Calculated properties

According to r2SCAN meta-GGA, the recoil ejection of SiF from the surface of (2×1)-reconstructed Si(100) surface with one H per dimer atom, of which 6.8 per nm² are then replaced with F (SiF group with 3 Si–Si bonds to the solid and its Si at 1.51 Å below the outermost atom, launched as a whole along the outward normal, 1.18 nm² surface cell, T = 0 K) (remark: this method missed its lab check on differences between elements' cohesive energies) has a ΔE for removal of neutral SiF to infinity (all atoms frozen) of 6.28 eV.